## H/Si(001)-(2×1) (fully covered apart from the reacting sites), band of the antisymmetric Si-H stretch of SiH3 bonded to Ge (4 modes per cell) at the reacting site after the step Si2H6(g) → SiH3* + SiH3* (at neighbouring atoms of two dimers in one row (bare Ge and bare Ge)), slab model with a cell area of 2.4 nm²
DFT-PBEsol results
remark: the product may have lower forms
mean internuclear distance r of the bonds taking part in the stretch: 1.499 Å

## (101)-oriented alpha-cristobalite SiO2 with 4.9 Q3 Si-OH surface sites per nm², band of the Si-O stretch of OH bonded to Si (mixed with the bend of OH bonded to Si; motion of the slab's own bonds; 4 modes per cell) at the reacting site before the step O-H* + Hf(NEtMe)4 → O-Hf(NEtMe)3* + HNEtMe, slab model with a cell area of 1.6 nm²
rev-vdW-DF2 results
mean internuclear distance r of the bonds taking part in the stretch: 1.644 Å